Simulation summary

formula  symmetry  case  theory  result  measured
PtNi3Ti2Si2  Pm  -  rSCAN  density of states within about 0.2 eV of the Fermi level 0.440 states/eV per atom  -
SiO2  I41/amd  -  HSE06@PBE  theoretical band gap 7.8 eV  SiO2 (amorphous, fused silica): band gap = 9.0 eV (298 K)
ThAu2Al2  P4/nmm  under biaxial strain of +0.75% in the (110) plane  GGA-PBEsol  density of states within about 0.2 eV of the Fermi level 0.408 states/eV per atom; energy relative to the unstrained cell 1.349 meV/atom; mean in-plane stress, positive in tension 1.455 GPa  -
ZnHg5Te6  P31m  -  r2SCAN meta-GGA  volume 34 Å³/atom  -
LiAgSe  P4/nmm  under biaxial strain of -1% in the (001) plane  MACE-MPA-0 (machine-learned potential)  energy relative to the unstrained cell 0.902 meV/atom; mean in-plane stress, positive in tension -0.794 GPa  -
Pt2Al3  P-3m1  -  PW91  density of states within about 0.2 eV of the Fermi level 0.177 states/eV per atom  -
Co2Pt2PbGe  P-6m2  -  GGA-PBE  net magnetic moment 0.5 μB/atom  -
HfZr3O8  P-4m2  -  GGA-PBE  density 5.544 g/cm³; mean distance to the nearest neighbour 2.079 Å; lattice constant a 4.025 Å; lattice constant c 10.73 Å; mean distance from the Zr site to its 6 nearest neighbours 2.110 Å  -